First-principles data

formula & case & method & Mo–C nearest-neighbour bond length for charge +4 [angstrom] & Mo–C nearest-neighbour bond length for charge +3 [angstrom] & Mo–Si nearest-neighbour bond length for charge +1 [angstrom] & Mo–Si nearest-neighbour bond length for charge 0 [angstrom] \\
\hline
3C-silicon carbide & Mo interstitial (Mo_i) & DFT-r2SCAN & 1.80 & 1.91 & 2.16 & 2.14 \\